Computed values

According to DFT (LDA), ZrWSi4 [C2/m] has an average volume per atom of 14.6 A^3/atom.
According to MACE-MPA-0 (machine-learned potential), ordered TiNiGe0.5Si1.5 [Pm] (-1% [100] uniaxial strain) has an average volume per atom of 13.9 A^3/atom.
At the DFT (PBE) level, HfZr2TaSi4 [Pmmm] shows an average volume per atom of 17.5 A^3/atom.
At the MACE-MPA-0 (machine-learned potential) level, Y2RhZn [P4/mmm] (-1.5% isotropic strain within the (001) plane) shows an average volume per atom of 21.3 A^3/atom.